Computed values

formula, symmetry, functional, result
Rb2NaNbOF5, I4mm, r²SCAN, EFG Vzz (Rb) -1.44 ×10²¹ V/m²; η of the EFG at Rb 0.61; magnitude of CQ(Rb) 4.65 MHz; highest-frequency Rb NQR line 2.46 MHz; EFG Vzz (Na) -0.31 ×10²¹ V/m²; η of the EFG at Na 0.01
Fe2Pd4Cu3, "C2/m, no. 12", r²SCAN, EFG Vzz (Fe) 1.99 ×10²¹ V/m²; η of the EFG at Fe 0.91
LaIrSb, I41md, r2SCAN+rVV10, EFG Vzz (La) -7.55 ×10²¹ V/m²; η of the EFG at La 0.74; magnitude of CQ(La) 37.6 MHz; highest-frequency La NQR line 7.59 MHz; EFG Vzz (Sb) -2.24 ×10²¹ V/m²; η of the EFG at Sb 0.92
C13H11FeNO, "P-1, no. 2", r2SCAN+rVV10, EFG Vzz (N) -7.80 ×10²¹ V/m²; η of the EFG at N 0.28; magnitude of CQ(N) 3.86 MHz; highest-frequency N NQR line 3.16 MHz; EFG Vzz (Fe) 10.4 ×10²¹ V/m²; η of the EFG at Fe 0.25
Fr2Hg2F7, "C2/m, no. 12", r²SCAN, EFG Vzz (Fr) 7.36 ×10²¹ V/m²; η of the EFG at Fr 0.06
Y2Zr2O5S2, "I4/mmm, no. 139", r²SCAN, EFG Vzz (Y) 0.38 ×10²¹ V/m²; η of the EFG at Y 0.00; EFG Vzz (Zr) 4.81 ×10²¹ V/m²; η of the EFG at Zr 0.00; magnitude of CQ(Zr) 20.5 MHz; highest-frequency Zr NQR line 6.14 MHz
KLi2AcCl6, R3, r2SCAN+rVV10, EFG Vzz (K) 1.46 ×10²¹ V/m²; η of the EFG at K 0.00; magnitude of CQ(K) 2.12 MHz; highest-frequency K NQR line 1.06 MHz; EFG Vzz (Ac) 20.2 ×10²¹ V/m²; η of the EFG at Ac 0.00
Sc4SnN2S, "P-6m2, no. 187", r²SCAN, EFG Vzz (Sn) -33.3 ×10²¹ V/m²; η of the EFG at Sn 0.00; EFG Vzz (N) 0.14 ×10²¹ V/m²; η of the EFG at N 0.00; magnitude of CQ(N) 0.071 MHz; highest-frequency N NQR line 0.053 MHz
Ba3SrCa2Mo2O12, P-4m2, r²SCAN, EFG Vzz (Sr) -0.33 ×10²¹ V/m²; η of the EFG at Sr 0.00; magnitude of CQ(Sr) 2.41 MHz; highest-frequency Sr NQR line 0.402 MHz; EFG Vzz (Ca) 0.19 ×10²¹ V/m²; η of the EFG at Ca 0.71
RbAgTiF6, "P312, no. 149", r²SCAN, EFG Vzz (Rb) -0.114 ×10²¹ V/m²; η of the EFG at Rb 0.00; magnitude of CQ(Rb) 0.367 MHz; highest-frequency Rb NQR line 0.183 MHz; EFG Vzz (Ag) 5.07 ×10²¹ V/m²; η of the EFG at Ag 0.00
La5Cu4GaAl15, "I4mm, no. 107", r²SCAN, EFG Vzz (Ga) 0.67 ×10²¹ V/m²; η of the EFG at Ga 0.00; magnitude of CQ(Ga) 2.77 MHz; highest-frequency Ga NQR line 1.38 MHz
ZrAgZnIn, "Pmmm, no. 47", r²SCAN, EFG Vzz (Zr) -0.85 ×10²¹ V/m²; η of the EFG at Zr 0.39; magnitude of CQ(Zr) 3.62 MHz; highest-frequency Zr NQR line 1.06 MHz; EFG Vzz (Ag) 5.82 ×10²¹ V/m²; η of the EFG at Ag 0.24
CaRhO3, "P6322, no. 182", r²SCAN, EFG Vzz (Ca) -0.62 ×10²¹ V/m²; η of the EFG at Ca 0.02; magnitude of CQ(Ca) 0.608 MHz; highest-frequency Ca NQR line 0.130 MHz; EFG Vzz (Rh) 4.45 ×10²¹ V/m²; η of the EFG at Rh 0.02
Fr2AgBiCl6, Fm-3m, r2SCAN+rVV10, EFG Vzz (Fr) 0.00 ×10²¹ V/m²; EFG Vzz (Ag) 0.00 ×10²¹ V/m²; EFG Vzz (Bi) 0.00 ×10²¹ V/m²; EFG Vzz (Cl) 12.0 ×10²¹ V/m²; η of the EFG at Cl 0.00; magnitude of CQ(Cl) 23.7 MHz
Ba3In2P4, "Pnnm, no. 58", r2SCAN+rVV10, EFG Vzz (In) -4.11 ×10²¹ V/m²; η of the EFG at In 0.41; magnitude of CQ(In) 76.7 MHz; highest-frequency In NQR line 12.6 MHz
Ba3Cu2Zn2As4, P-3m1, r2SCAN+rVV10, EFG Vzz (Cu) 11.5 ×10²¹ V/m²; η of the EFG at Cu 0.00; magnitude of CQ(Cu) 61.2 MHz; highest-frequency Cu NQR line 30.6 MHz; EFG Vzz (Zn) 0.09 ×10²¹ V/m²; η of the EFG at Zn 0.00
CaPd2Zn10, Fmmm, r²SCAN, EFG Vzz (Ca) -1.56 ×10²¹ V/m²; η of the EFG at Ca 0.43; magnitude of CQ(Ca) 1.54 MHz; highest-frequency Ca NQR line 0.324 MHz; EFG Vzz (Pd) -7.55 ×10²¹ V/m²; η of the EFG at Pd 0.10
CaSe2O6, "P21/c, no. 14", r²SCAN, EFG Vzz (Ca) 2.64 ×10²¹ V/m²; η of the EFG at Ca 0.48; magnitude of CQ(Ca) 2.61 MHz; highest-frequency Ca NQR line 0.545 MHz
CaRuRh2Ga4, R-3m, r²SCAN, EFG Vzz (Ca) -0.27 ×10²¹ V/m²; η of the EFG at Ca 0.00; magnitude of CQ(Ca) 0.270 MHz; highest-frequency Ca NQR line 0.058 MHz; EFG Vzz (Ru) -2.64 ×10²¹ V/m²; η of the EFG at Ru 0.00
CrMnGa, "I4mm, no. 107", r²SCAN, EFG Vzz (Cr) -1.03 ×10²¹ V/m²; η of the EFG at Cr 0.00; magnitude of CQ(Cr) 3.75 MHz; highest-frequency Cr NQR line 1.88 MHz; EFG Vzz (Mn) -0.95 ×10²¹ V/m²; η of the EFG at Mn 0.00
La2CoGe, P21/m, r²SCAN, EFG Vzz (Co) 4.53 ×10²¹ V/m²; η of the EFG at Co 0.43; magnitude of CQ(Co) 46.0 MHz; highest-frequency Co NQR line 9.67 MHz; EFG Vzz (Ge) -0.64 ×10²¹ V/m²; η of the EFG at Ge 0.39
Ba3Fe2RhO9, P63mc, r2SCAN+U, EFG Vzz (Rh) 0.80 ×10²¹ V/m²; η of the EFG at Rh 0.00
Ti5Sn3S, "P63/mcm, no. 193", r²SCAN, EFG Vzz (Sn) 14.0 ×10²¹ V/m²; η of the EFG at Sn 0.89; EFG Vzz (S) -2.60 ×10²¹ V/m²; η of the EFG at S 0.00; magnitude of CQ(S) 4.37 MHz; highest-frequency S NQR line 2.18 MHz
CsFeAlF6, "Pnma, no. 62", r2SCAN+U, EFG Vzz (Al) 1.52 ×10²¹ V/m²; η of the EFG at Al 0.12; magnitude of CQ(Al) 5.39 MHz; highest-frequency Al NQR line 1.61 MHz
Hf5C4O, C2/m, r²SCAN, EFG Vzz (O) 0.76 ×10²¹ V/m²; η of the EFG at O 0.41; magnitude of CQ(O) 0.473 MHz; highest-frequency O NQR line 0.138 MHz
HoBe3As3, "R-3, no. 148", r²SCAN, EFG Vzz (Be) -0.105 ×10²¹ V/m²; η of the EFG at Be 0.29; magnitude of CQ(Be) 0.134 MHz; highest-frequency Be NQR line 0.068 MHz; EFG Vzz (As) 2.98 ×10²¹ V/m²; η of the EFG at As 0.99
La2MnNi9, "P4/mmm, no. 123", r²SCAN, EFG Vzz (La) -5.12 ×10²¹ V/m²; η of the EFG at La 0.00; magnitude of CQ(La) 25.5 MHz; highest-frequency La NQR line 5.46 MHz; EFG Vzz (Mn) -0.47 ×10²¹ V/m²; η of the EFG at Mn 0.00
C14H38N4NiO10, P-1, r2SCAN+rVV10, EFG Vzz (Ni) 10.7 ×10²¹ V/m²; η of the EFG at Ni 0.10; magnitude of CQ(Ni) 41.7 MHz; highest-frequency Ni NQR line 20.9 MHz
TlZnScCl6, "P-31c, no. 163", r2SCAN+rVV10, EFG Vzz (Sc) 0.096 ×10²¹ V/m²; η of the EFG at Sc 0.00; magnitude of CQ(Sc) 0.512 MHz; highest-frequency Sc NQR line 0.110 MHz; EFG Vzz (Cl) -6.66 ×10²¹ V/m²; η of the EFG at Cl 0.37
Y3Cu4Sn4, "Immm, no. 71", r²SCAN, EFG Vzz (Cu) -1.82 ×10²¹ V/m²; η of the EFG at Cu 0.69; magnitude of CQ(Cu) 9.68 MHz; highest-frequency Cu NQR line 5.21 MHz
C14H18N3OP, Cmc21, r2SCAN+rVV10, EFG Vzz (P) -3.49 ×10²¹ V/m²; η of the EFG at P 0.31; EFG Vzz (O) 7.95 ×10²¹ V/m²; η of the EFG at O 0.18; magnitude of CQ(O) 4.92 MHz; highest-frequency O NQR line 1.47 MHz
WCrAl2, "P4mm, no. 99", r²SCAN, EFG Vzz (W) 10.6 ×10²¹ V/m²; η of the EFG at W 0.00; EFG Vzz (Cr) -0.32 ×10²¹ V/m²; η of the EFG at Cr 0.00; magnitude of CQ(Cr) 1.15 MHz; highest-frequency Cr NQR line 0.577 MHz